Computed values

KBe2F5 (potassium beryllium fluoride) (space group C2, monoclinic) (-0.5% [001] uniaxial strain) was studied in HSE06+BSE, where its E_B of the lowest-lying direct exciton equals 2.084 eV, its spectral position of the lowest-energy bright exciton equals 7.417 eV and its index of refraction at 589 nm (excitons included) equals 1.379.
Sc2H2FBr3 (space group P3m1, trigonal) (+6.75% shear, axes [11-20] and [0001]) was studied in G0W0+BSE, where its E_B of the lowest-lying direct exciton equals 0.576 eV, its spectral position of the lowest-energy bright exciton equals 4.413 eV and its index of refraction at 589 nm (excitons included) equals 2.295.
MgC2 (magnesium carbide) (space group P4_2/mnm, tetragonal) was studied in G0W0+BSE, where its E_B of the lowest-lying direct exciton equals 0.495 eV and its index of refraction at 589 nm (excitons included) equals 2.018.
CaB2O3F2 (space group P31m, trigonal) was studied in HSE06+BSE, where its E_B of the lowest-lying direct exciton equals 1.235 eV, its spectral position of the lowest-energy bright exciton equals 7.783 eV and its index of refraction at 589 nm (excitons included) equals 1.659.